Calculated properties

BiMnSe3 [C2/m], fixed BiMnS3 cell; HSE06; magnetic moment: 0.00 μB per atom
NaSr4Fe10As10 [I4/m]; PBE; magnetic moment: 0.01 μB per atom
MoFeSn [P63/mmc], -2% biaxial strain in the (0001) plane; PBEsol; magnetic moment: 0.00 μB per atom
Re2O4Cl5 [P1]; LDA; magnetic moment: 0.09 μB per atom
beta-cobalt; PBEsol; magnetic moment: 1.64 μB per atom; vs observed: saturation moment per atom 1.7 μB (fcc, approximate value)
Fe5CoSe6 [P-3m1], -0.75% [11-20] uniaxial strain; PBE; magnetic moment: 1.05 μB per atom
yttrium orthoferrite [R-3c]; AM05; magnetic moment: 0.55 μB per atom
MoReS4 [P-6m2]; rev-vdW-DF2; magnetic moment: 0.05 μB per atom